DFT results

1. orthorhombic TiWO<sub>5</sub> (space group Pmn2<sub>1</sub>, no. 31), (100)-oriented surface, thickness t = 7.6 Å: r²SCAN conduction band minimum below the vacuum level 4.72 eV
2. monoclinic ordered Hf<sub>0.6</sub>Zr<sub>0.4</sub>N (space group C2/m, no. 12), Sn atom occupying a Zr lattice site (Sn<sub>Zr</sub>), sublattice concentration 1/6: r²SCAN density of states within about 0.4 eV of the Fermi energy 0.277 states/eV per atom